Calculated properties

perovskite SrTiO3 with 1 Sr replaced by La and 1 Ti by Ga in a supercell of 8 formula units, one quasi-random cell, stress-free; r2SCAN+rVV10 (remark: not checked against measurements); energy relative to 0.875 perovskite SrTiO3 + 0.125 perovskite LaGaO3: 3.3 meV per formula unit
hydroxylated α-cristobalite SiO2(101) (single silanols, 4.9 OH/nm²), surface O atom (bonded to H and Si, and to Hf of the adsorbate; 0.1 Å below the adsorbate-free surface's top heavy atom) beside the adsorbed product of the step La-O-H* + HfCl4 → La-O-HfCl3* + HCl (earlier: LaCp3 binds at O-H and loses Cp as CpH, then H2O replaces the grafted group's Cp with OH, releasing CpH (twice)), coverage 0.61 per nm²; PBEsol ΔSCF on r2SCAN+rVV10 geometries (remark: its lab check passed, but had no case like this; the product may have lower forms); core-level O 1s binding energy (from the vacuum level of the adsorbate-free surface, calibrated to one measured line): 539.31 eV; core-level O 1s binding-energy shift (relative to the substrate's own line): 1.37 eV